DFT results

## gas-phase reaction As(OEt)3 → AsH(OEt)2 + MeCHO
transition-state theory on PBE0-D3(BJ) results
remark: not checked against measurements
log10[k∞(200 °C)/s⁻¹]: -9.3
log10[k∞(300 °C)/s⁻¹]: -5.4
log10[k∞(400 °C)/s⁻¹]: -2.7

## non-crystalline In–Ga–Zn oxide with [In]:[Ga]:[Zn] = 2:2:1, Ga atom (neighbours O at 1.82, 1.82 and 1.91 Å; H at 1.54 Å; nearest metal In at 3.01 Å; 1.54 Å from the defect) at interstitial H (charge -1; as H on metal; nearest metals Ga at 1.5 Å, Ga at 2.5 Å, In at 2.6 Å, In at 3.0 Å and In at 3.1 Å)
HSE06 ΔSCF on r²SCAN geometries results
remark: not checked against measurements; a learned potential made the glass; usually not the lowest form at this charge; includes a lasting rearrangement of the glass; without the cell's charged background, about 0.2 eV higher per unit of positive charge
EB(Ga 2p) − ⟨EB(Ga 2p, defect-free film)⟩: -0.11 eV

## reaction Ti(N(CH3)2)2Cl* + Al(CH3)3Cl* → Ti(N(CH3)2)2(CH3)Cl* + Al(CH3)2Cl* on Al-terminated Al3Ti(110)
rev-vdW-DF2 results
remark: this method puts whole depositions too far uphill; an adsorbate has partly split
reaction energy relative to isolated adsorbed species, without coadsorbate interactions: -0.22 eV

## SiBr4 on Si-terminated tetragonal WSi2(112)
detailed balance with unit sticking on rev-vdW-DF2 results
remark: this method missed its lab check on binding energies
base-10 logarithm of the desorption rate constant in s⁻¹ at 200 °C: 11.6
base-10 logarithm of the desorption rate constant in s⁻¹ at 300 °C: 12.4
base-10 logarithm of the desorption rate constant in s⁻¹ at 400 °C: 12.9

## Pd_S in free-standing monolayer penta-PdS2
dielectric-dependent range-separated hybrid r²SCAN results
remark: such values missed their lab check
acceptor ionization energy (−/0): 2.46 eV
E_CBM - E(−/0): 0.30 eV
absolute (0/-1) transition level (vacuum level = 0): -4.07 eV

## polar orthorhombic (Pca21) HfO2 with Co on 6.25% of the cation sites and compensating vacancies on 3.12% of the O sites, stress-free, one quasi-random Hf30Co2O62 cell
r²SCAN+rVV10 results
remark: not checked against measurements
bulk modulus (Voigt–Reuss–Hill average): 212 GPa
modulus of rigidity (Hill average): 105 GPa

## TiO2 (rutile phase, 8-f.u. supercell, 3 Ti replaced with Ce), single SQS, zero stress, space group C2
PBEsol results
remark: not checked against measurements
lowest optical phonon frequency at q = 0 (24-atom cell, no non-analytic correction): 34 cm⁻¹
highest long-wavelength optical phonon frequency (24-atom cell, no longitudinal-transverse splitting): 780 cm⁻¹

## Pca2₁ Hf0.5Zr0.5O2, (001) thin film, -3% epitaxial strain, one Hf16Zr16O64 SQS supercell, lowest unconstrained path found for ferroelectric switching of 32 f.u.
PBEsol results
remark: not checked against measurements; the path passes a structure below both polar states
barrier height for polarization switching: 24.4 meV per formula unit

## wurtzite GaN with Sr on 12.5% of the cation sites and Hf on 12.5% of the cation sites, stress-free, one quasi-random Ga36Sr6Hf6N48 cell
r²SCAN+rVV10 results
cell volume divided by the number of cation sites: 25.49 Å^3
axial ratio c/a: 1.595
ū (cell-averaged internal parameter): 0.3824

## the gas-phase ion-pair formation e⁻ + Ir(dmae) → Ir⁻ + dmae⁺ (rearranged) + e⁻, dmae: 2-dimethylaminoethoxo
PBE0-D3(BJ)//ωB97X-D3(BJ) results
remark: not checked against measurements
thermochemical threshold at 0 K: 6.77 eV

## α-cristobalite SiO2 (101) with silanol number αOH = 4.9 nm⁻² (single silanols), Al atom (in AlCl; bonded to Cl, and to 2 O and Si of the surface) of reacted AlCl (turned into AlClHO (with OH from the slab, on O and Si)), adsorbed at a surface density of 0.61 × 10¹⁴ per cm²
r²SCAN ΔSCF on r²SCAN+rVV10 geometries results
remark: its lab check passed, but had no case like this; its calibration, in a metal, may not carry over; other products may be lower
Al 2p3/2 binding energy (referenced to the vacuum level of the adsorbate-free surface, calibrated to one measured line): 80.15 eV

## Al-adatom-stabilized clean AlN(0001)-(2×2) surface, reaction C3H8(g) → CH(CH3)2* + H* (dissociative adsorption; CH(CH3)2 goes to the Al rest atom and H to the Al adatom) at an adatom and the nearest rest atom (bare Al and bare Al), 1.00 nm² supercell
transition-state theory on HSE06-D3(BJ)//r²SCAN+rVV10 results
remark: r2SCAN+rVV10 missed its lab check on barriers
log10 of the number of barrier crossings per second per free site from the gas at 1 Torr, 1100 °C: 0.0
log10 of the number of barrier crossings per second per free site from the gas at 1 Torr, 1350 °C: 0.5
log10 of the number of barrier crossings per second per free site from the gas at 1 Torr, 1600 °C: 0.8

## single Cu adatom on the Ru(0001) surface whose outermost layer is one-quarter Ge
r²SCAN+rVV10 results
remark: not checked against measurements; the slab's magnetism may be an artefact; the added element's arrangement is assumed
minimum activation energy for surface diffusion by hopping: 0.313 eV

## amorphous gallium-zinc oxide (2:1 Ga:Zn), Zn atom (bonded to 4 O; 2.11 Å from the defect) at an O vacancy (charge 0; the missing O was bonded to 2 Ga and 2 Zn; nearest metals Ga at 1.4 Å, Ga at 1.6 Å, Zn at 2.1 Å, Zn at 2.6 Å and Ga at 3.4 Å)
HSE06 on r²SCAN geometries results
remark: such values missed their lab check; a learned potential made the glass
⁶⁷Zn quadrupole coupling constant (C_Q): -27.2 MHz

## 4H-SiC, cobalt interstitial defect, 4H polytype, charge +1, spin 1, about C3v symmetry, nucleus: C with 4 Si at 1.89 to 1.95 Å and 1 Co at 2.29 Å, 2.29 Å from the atom with the most spin, mean of 3 alike
r²SCAN on HSE06 geometries results
remark: in a test radical the isotropic part was over 25% off the all-electron value
A_iso(¹³C): 22.7 MHz
b(¹³C) (where A∥ = a + 2b): 3.52 MHz

## hexagonal GaN, lead replacing gallium, global-minimum configuration found for each charge state
DD-r²SCAN results
remark: not checked against measurements
relaxation volume in charge state -1 with the Fermi level at the valence band maximum: 15.9 Å^3
defect relaxation volume in charge state -1 at EF = E_CBM: 9.9 Å^3
slope of defect formation energy vs. (001) biaxial tensile strain, charge state -1, Fermi level at VBM: -262 meV/%
rate of change of formation energy with axial tensile strain, stress applied along [100] only, charge -1, electron chemical potential at the valence band maximum: -88 meV/%

## dissociative ionization of gaseous Pd(CO)4 by electron impact to give Pd(CO)3 + CO⁺ + 2 e⁻
B2GP-PLYP-D3(BJ)//ωB97X-D3(BJ) results
remark: not checked against measurements
thermochemical threshold at 0 K: 14.57 eV

## *TaCl2 + *H → *TaCl + *HCl step over N-terminated ε-phase TaN(10-11)
harmonic transition-state theory on RPBE//rev-vdW-DF2 results
remark: freeing the products takes more than this barrier; probably too high; only an estimate, as no saddle converged; a reactant or product has no intact minimum
log10 of the forward rate coefficient in s⁻¹ per surface site at 200 °C, for unit coverages of the reactants: -12.2
log10 of the forward rate coefficient in s⁻¹ per surface site at 300 °C, for unit coverages of the reactants: -7.3
log10 of the forward rate coefficient in s⁻¹ per surface site at 400 °C, for unit coverages of the reactants: -3.9

## the reaction Mo(C6H6)2* → Mo(cyclo[CCHCHCHCHCH])(C6H6)* + H* on Mo(110) precovered with 4.6 O per nm², 1.75 nm² cell
harmonic transition-state theory on RPBE//rev-vdW-DF2 results
remark: may be too fast, as any rise to the separated fragments isn't counted
log₁₀ of the forward rate constant kf (s⁻¹) at 200 °C: 6.3
log₁₀ of the forward rate constant kf (s⁻¹) at 300 °C: 7.6
log₁₀ of the forward rate constant kf (s⁻¹) at 400 °C: 8.4

## pristine Cu(111), reaction [C4H9S]* + Ru(dmbd)(CO)3 → [C4H9S]Ru(dmbd)(CO)2* + CO (Ru(dmbd)(CO)3 = tricarbonyl(2,3-dimethylbutadiene)ruthenium) at a full inhibitor layer of butanethiol (bound by BuSH → C4H9S* + ½ H2; 6.1 per nm²), surface cell area 1.48 nm²
r²SCAN+rVV10 results
remark: not checked against measurements; from a constrained structure, not a true saddle
ΔE‡ relative to the separated reactants: 7.12 eV
ETS − EIS, with the adsorbed state as initial state (IS): 7.52 eV

## amorphous HfO2 on monolayer WS2, O atom (bonded to 4 Hf at 2.06 to 2.30 Å; 5.9 Å into the amorphous HfO2 from the interface) in a stack
r²SCAN ΔSCF on HSE06+D3(BJ) geometries results
remark: atoms' shifts narrowly missed their lab check; one small model of the interface
O 1s core-electron binding energy shift (ΔCEBE), with the a-HfO2 interior average set to zero: 0.30 eV

## decomposition Al(CH3)2ClF* → Al(CH3)2F* + Cl* over Al-terminated γ-TiAl(110)
harmonic transition-state theory on rev-vdW-DF2 results
remark: this method missed its lab check on barriers
log₁₀ of the forward rate constant kf (s⁻¹) at 200 °C: 7.3
log₁₀ of the forward rate constant kf (s⁻¹) at 300 °C: 8.2
log₁₀ of the forward rate constant kf (s⁻¹) at 400 °C: 8.8
log10(k_rev/s⁻¹) at 300 °C, per site at unit coverages: 10.6

## pristine W(110), reaction Hf(MeCp)2Me(OMe) → C14H19HfO* + H* (by C-H scission; Hf(MeCp)2Me(OMe) = methoxo(methyl)bis(methylcyclopentadienyl)hafnium) at a full inhibitor layer of butanethiol (bound by BuSH → C4H9* + S* + ½ H2; 2.7 per nm²), surface cell area 1.48 nm²
optB88-vdW//r²SCAN+rVV10 results
remark: not checked against measurements
ΔE‡ relative to the separated reactants: 0.19 eV
ETS − EIS, with the adsorbed state as initial state (IS): 1.31 eV
change in transition-state energy due to the inhibitor (inhibited − uninhibited, most favorable site on each): 2.42 eV
adsorbed-product state energy with respect to the isolated reactants: -0.51 eV

## ClF3 on clean anatase TiO2(101), coverage 0.86 per nm², reacted: split into F2Cl (on O) and F (on Ti), 1 Cl-F bond opened
RPBE-D3//r²SCAN+rVV10 results
remark: not checked against measurements; other products may be lower
reactive adsorption energy E_ads vs. gas-phase adsorbate (more negative = stronger binding): -0.89 eV